First-principles data

[r²SCAN+rVV10] amorphous carbon-doped silicon oxide (SiCOH) with a methyl/Si molar ratio of unity (represented by Si22C22O33H66), reaction Si-O + CH3OH → Si-OCH3 + H-O of one molecule with one Si-O bond, in the transition state, for a 1.63 Å bond chosen as representative, where the Si under attack is bound to 3 O and 1 C and the departing O to 2 Si at 130° to the bond (remark: the glass is a bond-switching model): ν_imag (rest of the glass frozen) = 448 cm^-1, Si···O separation of the attacked centre and the leaving atom = 1.98 Å, distance of the molecule's oxygen atom from the attacked silicon atom = 1.84 Å, interatomic distance between the reacting molecule's O and the migrating H = 1.10 Å, distance between the leaving-group oxygen and the transferring hydrogen = 1.31 Å
[r²SCAN+rVV10] amorphous-phase GeSe, reaction Ge-Ge + H2S → Ge-SH + H-Ge of one molecule with one Ge-Ge bond, at the saddle point for a chosen 2.72 Å Ge–Ge bond whose attacked Ge is bonded to 2 Se and 1 Ge and whose leaving Ge is bonded to 2 Se and 2 Ge at 114°, 115° and 127° to it (remark: a learned potential made the glass): ν_imag (rest of the glass frozen) = 423 cm^-1, distance between the attacked and leaving Ge atoms = 3.10 Å, distance of the molecule's sulfur atom from the attacked germanium atom = 2.46 Å, interatomic distance between the reacting molecule's S and the migrating H = 1.62 Å, distance between the leaving-group germanium and the transferring hydrogen = 1.76 Å
[r²SCAN+rVV10] a-SiC:H with 42 at.% H (modeled as Si40C44H60), reaction Si-Si + CH3OH → Si-OCH3 + H-Si of one molecule with one Si-Si bond, at the saddle point for a chosen 2.47 Å Si–Si bond whose attacked Si is bonded to 3 C and 1 Si and whose leaving Si is bonded to 3 C and 1 Si at 101°, 110° and 119° to it (remark: the glass is a bond-switching model): ν_imag (rest of the glass frozen) = 322 cm^-1, distance between the attacked and leaving Si atoms = 3.02 Å, distance of the molecule's oxygen atom from the attacked silicon atom = 1.97 Å, interatomic distance between the reacting molecule's O and the migrating H = 1.06 Å, distance between the leaving-group silicon and the transferring hydrogen = 2.05 Å
[r²SCAN+rVV10] amorphous-phase Hf2Si2O5N2, reaction Si-O + H2 → Si-H + H-O of one molecule with one Si-O bond, at one 1.63 Å bond picked for a low product, with the attacked Si bonded to 1 O and 3 N, and the leaving O to 1 Si and 2 Hf at angles of 123° and 126° to the bond, at the transition state (remark: a learned potential made the glass; the highest of 2 saddles; a higher saddle may lie on the way): ν_imag (rest of the glass frozen) = 401 cm^-1, Si···O separation of the attacked centre and the leaving atom = 2.69 Å, d(Si–H) between the attacked atom and the attacking atom from the molecule = 1.48 Å, interatomic distance between the reacting molecule's attacking H and the migrating H = 2.05 Å, distance between the leaving-group oxygen and the transferring hydrogen = 0.96 Å